Simulation summary

When Ce on Ga's site in β-Ga2O3 (C2/m) (octahedral Ga site, charge +1) is calculated with HSE06, the interatomic distance r between Ce and its 5th–6th closest O atoms is 2.30 angstrom and the radial spring constant between cerium and the 5th to 6th closest oxygen atoms is 4.6 eV/Å².